Computed values

| Formula | System | Theory | Remark | Result |
|---|---|---|---|---|
| bare a-InGaZnO4 surface | surface In atom (bonded to 4 O; 1.1 Å below the surface's top heavy atom) | HSE06 ΔSCF on r2SCAN+rVV10 geometries | its lab check passed, but had no case like this; one small patch, and a learned potential made the glass | indium 3d5/2 core-electron binding energy shift (ΔCEBE) from the same level in the substrate -0.20 eV |
| bare bixbyite In2O3(111) | surface In atom (bonded to 6 O; 1.1 Å below the surface's top heavy atom; one of 3 alike) | r2SCAN ΔSCF on r2SCAN+rVV10 geometries | - | indium 3d5/2 core-electron binding energy shift (ΔCEBE) from the same level in the substrate -0.18 eV; initial-state contribution to the In 3d5/2 core-level shift relative to the substrate peak -0.30 eV; In 3d5/2 XPS shift due to final-state effects, measured from the substrate's own peak 0.12 eV |
| clean InP(110) | surface In atom (bonded to 3 P, and to Cl of the adsorbate; 0.2 Å below the adsorbate-free surface's top heavy atom) beside reacted Cl2 (split into Cl (on In) and Cl (on P)), coverage 0.68 per nm² | PBEsol ΔSCF on r2SCAN+rVV10 geometries | its lab check passed, but had no case like this; other products may be lower | indium 3d5/2 core-electron binding energy shift (ΔCEBE) from the same level in the substrate 0.01 eV |
| amorphous SiO2 bearing 4.1 silicon-bound CH3 groups per square nanometer | In atom (in C2H6In; bonded to 2 C, and to O of the surface) of reacted InMe3 (split into C2H6In (on O) and CH3 (on Si)), coverage 0.69 per nm² | PBEsol ΔSCF on r2SCAN+rVV10 geometries | not checked against measurements; one small patch, and a learned potential made the glass; other products may be lower | indium 3d5/2 core-electron binding energy relative to that of In bonded to 3 C in an isolated In(CH₃)₃ molecule -0.03 eV |